Calculated properties

crystal & symmetry & case & method & remark & formation energy [eV/atom] & lab value \\
\hline
ordered AlSb0.5As0.5 & P-3m1 & 2/2 superlattice & hybrid DFT (HSE06) & - & -0.14 & - \\
BaSrCa4SeTe5 & Cm & 1 + 1 superlattice & DFT (r2SCAN) & - & -2.00 & - \\
Sn4S5Se2Te & P3m1 & - & r²SCAN+D3(BJ) & - & -0.45 & - \\
S1 Ta1 Te3 Zr1 & P3m1 & - & DFT (LDA) & doubtful: it includes the strain energy of another functional's geometry & -0.80 & - \\
LaYCd6 & P4/mmm & 3 + 3 superlattice & DFT (r2SCAN) & doubtful: it includes the strain energy of another functional's geometry & -0.33 & - \\
Ag2 In1 S4 Sc1 & I-4 & 1/1 superlattice & SCAN & doubtful: it includes the strain energy of another functional's geometry & -0.94 & - \\
Co1 Ni3 Se4 & P-43m & - & r²SCAN+rVV10 & - & -0.28 & - \\
Ag1 Ga1 Se2 & P-4m2 & - & DFT (PBEsol) & - & -0.38 & Ag1 Ga1 Se2 (I-42d): formation enthalpy = -239.4 kJ/mol (298 K, EMF) \\
TiNi2Ge2 & I4/mmm & - & MACE-MPA-0 (machine-learned potential) & - & -0.40 & - \\
C1 Y5 & R-3m & - & DFT (PBEsol) & - & -0.14 & - \\
Ca2PdIrIn & Pmmm & 1 + 1 superlattice & DFT (r2SCAN) & - & -0.66 & - \\
K2Na2PoTe & P4/nmm & 2 + 2 superlattice & DFT (PBEsol) & - & -0.91 & - \\